Simulation summary

- (2×1) phase of H-covered Ge(001), reaction AsH3(g) + H* → AsH2* + H2(g) (exchange with a surface group; the two bonds swap partners) at a surface Sn atom next to Ge, 2.56 nm² cell: HSE06-D3(BJ)//r2SCAN+rVV10 (remark: not checked against measurements) E_a from the adsorbed state 1.57 eV, apparent barrier referenced to separated reactants 1.26 eV, ΔE‡_rev (adsorbed products) 2.08 eV, maximum uphill energy along the full pathway through desorption, from any state to any later one 1.57 eV
- otherwise clean GaN(101̄0) surface, reaction NH3(g) + CH3* → NH2* + CH4(g) (exchange with a surface group; the molecule's H atom bonds to the surface group's C atom, and the rest of the molecule stays on the surface) at a surface B atom next to N, a neighbouring N bears H, 1.32 nm² cell: r2SCAN+rVV10 (remark: not checked against measurements) E_a from the adsorbed state 1.91 eV, apparent barrier referenced to separated reactants 0.24 eV, ΔE‡_rev (adsorbed products) 1.25 eV
- hydroxyl-terminated α-Al₂O₃(0001), 15.3 bridging OH per nm², reaction O-H* + Cu(hfac)2 → O-Cu(hfac)* + Hhfac (first ligand exchange), 1.37 nm² cell: r2SCAN+rVV10 (remark: this method missed its lab check on barriers; crowded by its periodic images) E_a from the adsorbed state 1.27 eV, apparent barrier referenced to separated reactants -0.74 eV, ΔE‡_rev (adsorbed products) 0.12 eV
- silicon-rich hydrogenated amorphous silicon nitride (SiN:H) with 13% H (modelled as Si52N56H16), reaction Si-H + NH3 → Si-NH2 + H2 of one molecule with one Si-H bond, mean over 3 typical bonds: rev-vdW-DF2 on r2SCAN+rVV10 geometries (remark: barely checked against measurements; the glass is a bond-switching model; probably about 0.2 eV too low, to judge by coupled cluster on molecules; at some sites a higher saddle may lie on the way; at some sites it includes the molecule's move from another atom, where it may react more easily) activation barrier ΔE‡ referenced to the molecule's most stable precursor state at the bond 1.40 eV
- (110) face of In₀.₅Ga₀.₅As with no preadsorbed species, etch step *Ga + *AsH2 + HCl(g) → *Ga-Cl + AsH3(g) (HCl turning AsH2 into AsH3, with its Cl going to Ga; once the site has reacted with 2 HCl), 1.46 nm² cell: HSE06-D3(BJ)//r2SCAN+rVV10 (remark: not checked against measurements; a barrierless path may exist; a lower path may exist; the alloy is an ordered stand-in) E_a (from the adsorbed state) 0.89 eV, ΔE‡ measured from the separated reactants 0.29 eV, ΔE‡_rev (adsorbed products → TS) 0.35 eV
- clean monoclinic ZrO₂(1̄11) surface, etch step *ZrCl + *O + HCl(g) → *ZrCl-Cl + *O-H, where Cl is shared with Zr (HCl splitting its H-Cl bond; once the site has reacted with 1 HCl), 1.33 nm² cell: rev-vdW-DF2//r2SCAN+rVV10 (remark: not checked against measurements; a barrierless path may exist; a higher saddle may lie on the way; no saddle was found) E_TS − E_IS 0.32 eV
- clean β2(2×4) reconstruction of InAs(001), reaction PH3(g) → PH2* + H* (dissociative adsorption; PH2 goes to the In atom and H to the As atom) at a threefold atom at the trench's edge and the dimer atom that it bears (bare In and bare As), 2.96 nm² cell: RPBE//r2SCAN+rVV10 (remark: r2SCAN+rVV10 missed its lab check on barriers) E_a from the adsorbed state 1.08 eV, apparent barrier referenced to separated reactants 0.99 eV, E_a,rev 1.03 eV
- germanium (100)-(2×1) surface passivated with one SH and one H per dimer, SH groups in a line on one side of the dimer row, reaction S-H* + Si2Cl6 → S-Si(SiCl3)Cl2* + HCl (first ligand exchange; SiCl3 = trichlorosilyl), 1.28 nm² cell: ωB97M-V//r2SCAN+rVV10 (remark: r2SCAN+rVV10 missed its lab check on barriers) E_a from the adsorbed state 0.87 eV, apparent barrier referenced to separated reactants 0.39 eV, ΔE‡_rev (adsorbed products) 0.30 eV, maximum uphill energy along the full pathway through desorption, from any state to any later one 0.87 eV